Calculated properties

formula; case; method; remark; Ca 2p core-level shift with respect to Ca_Al in the -1 charge state [eV]
wurtzite aluminum nitride; pair made of calcium substituting for aluminum and silicon substituting for aluminum, charge 0, atom: Ca with 5 N at 2.18 to 2.95 Å, part of the defect; HSE06 ΔSCF on r2SCAN geometries; such values missed their lab check, which had only other elements; 0.60